Computed values

We ran PBEsol on the (001) surface of EuI2 [Pnma] (8.2 Å film) and found that its surface energy is 0.45 J/m2.
When the (101) surface of Ba2CaCu2ZnO6 [P4/mmm] (7.3 Å film) is calculated with SevenNet-l3i5 (machine-learned potential), the surface energy is 0.53 J/m2.
We ran HSE06 on the (110) surface of NiAu3 [P4/mmm] (4.1 Å film) (remark: doubtful: it includes the strain energy of another functional's geometry) and found that its surface energy is 0.76 J/m2.
When a (10-10)-oriented Al3 Cu1 Ti2 surface [P6₃/mmc, no. 194] (13.3 Å thick) is calculated with HSE06 (remark: doubtful: it includes the strain energy of another functional's geometry), the surface energy is 1.78 J/m2.
We ran PBEsol on a (10-10)-oriented Rh1 Sb2 Sr6 surface [P-62m, no. 189] (7.5 Å thick) and found that its surface energy is 0.51 J/m2.
When a (100)-oriented ordered Cd₀.₆Zn₀.₄Te surface [I-4m2, no. 119] (4.5 Å thick) is calculated with PET-MAD-S 1.6 (machine-learned potential), the surface energy is 0.26 J/m2.
When a (10-11)-oriented Mo4 Ta3 surface [R-3m, no. 166] (11.4 Å thick) is calculated with EAM (force field), the surface energy is 2.77 J/m2.
We ran r²SCAN+rVV10+SOC on the (11-20) surface of MgPb3S4 [R-3m] (6.1 Å film) (remark: doubtful: it includes the strain energy of another functional's geometry) and found that its surface energy is 0.68 J/m2.
When a (10-11)-oriented Ag6 Pt7 surface [R-3m, no. 166] (4.5 Å thick) is calculated with PET-OMat-S (machine-learned potential), the surface energy is 1.28 J/m2.
We ran r2SCAN on a (001)-oriented Mg2 Rh1 Sr1 surface [Cmcm, no. 63] (12.0 Å thick) and found that its surface energy is 0.76 J/m2.
When a (001)-oriented Co1 Fe1 Ni1 surface [Pnma, no. 62] (14.9 Å thick) is calculated with PBEsol, the surface energy is 2.72 J/m2.
When the (100) surface of BaMgAg [P4/nmm] (11.7 Å film) is calculated with r2SCAN, the surface energy is 0.55 J/m2.
When the (001) surface of SrNi2In2 [C2/m] (9.6 Å film) is calculated with PBEsol, the surface energy is 1.12 J/m2.
When a (110)-oriented Al1 Au4 surface [I4/m, no. 87] (10.2 Å thick) is calculated with SCAN+rVV10 (remark: doubtful: it includes the strain energy of another functional's geometry), the surface energy is 0.93 J/m2.
We ran LDA (VWN) on a (010)-oriented Ag1 Pt1 Y1 surface [Cmcm, no. 63] (19.0 Å thick) (remark: doubtful: it includes the strain energy of another functional's geometry) and found that its surface energy is 1.62 J/m2.
We ran r2SCAN on a (110)-oriented Co2 Ni1 Rh1 surface [P4mm, no. 99] (3.6 Å thick) and found that its surface energy is 2.32 J/m2.
When the (100) surface of Mg3SnSe4 [I-42m] (12.3 Å film) is calculated with r2SCAN, the surface energy is 0.76 J/m2.
When a (110)-oriented Al4 Co3 Cu1 surface [P4/mmm, no. 123] (8.0 Å thick) is calculated with PBEsol, the surface energy is 2.15 J/m2.
We ran r2SCAN on a (100)-oriented As1 Rh1 S1 surface [Pmn2₁, no. 31] (9.1 Å thick) and found that its surface energy is 1.53 J/m2.
When the (110) surface of LaAuSn [F-43m] (7.3 Å film) is calculated with r2SCAN, the surface energy is 1.10 J/m2.
We ran PET-OMat-S (machine-learned potential) on the (100) surface of CaMgBi [I4/mmm] (4.5 Å film) and found that its surface energy is 0.59 J/m2.
When the (100) surface of Zr4NiGa [I422] (13.3 Å film) is calculated with r2SCAN, the surface energy is 1.97 J/m2.
We ran SevenNet-0 (machine-learned potential) on a (010)-oriented Cd2 Hg1 O3 surface [Imm2, no. 44] (21.7 Å thick) and found that its surface energy is 0.60 J/m2.
When a (100)-oriented ordered Cd₀.₆Zn₀.₄Se₀.₄Te₀.₆ surface [Imm2, no. 44] (6.5 Å thick) is calculated with PET-OMat-S (machine-learned potential), the surface energy is 0.22 J/m2.
We ran HSE06 on the (100) surface of Ta10W [C2/m] (17.5 Å film) (remark: doubtful: it includes the strain energy of another functional's geometry) and found that its surface energy is 2.87 J/m2.
We ran MACE-MPA-0+D3(BJ) (machine-learned potential) on the (110) surface of ZrPbO4 [I41md] (9.8 Å film) and found that its surface energy is 1.07 J/m2.
We ran MACE-MPA-0 (machine-learned potential) on a (0001)-oriented Ag3 In1 Zn3 surface [P6₃/m, no. 176] (11.6 Å thick) and found that its surface energy is 0.60 J/m2.
When a (100)-oriented O4 Pt1 Sn1 surface [Cmmm, no. 65] (6.5 Å thick) is calculated with SevenNet-0 (machine-learned potential), the surface energy is 0.82 J/m2.
We ran HSE12 on a (010)-oriented Ga4 Sc1 Zr1 surface [Imm2, no. 44] (13.1 Å thick) (remark: doubtful: it includes the strain energy of another functional's geometry) and found that its surface energy is 1.69 J/m2.
When the (110) surface of V2Ir3Zn [P4/mmm] (7.9 Å film) is calculated with r2SCAN, the surface energy is 2.80 J/m2.
We ran r²SCAN+SOC on a (100)-oriented Mg1 Rh2 Zn2 surface [P4/mbm, no. 127] (6.9 Å thick) and found that its surface energy is 1.69 J/m2.
When the (110) surface of MoMnIrSi [F-43m] (8.4 Å film) is calculated with SevenNet-l3i5 (machine-learned potential), the surface energy is 1.67 J/m2.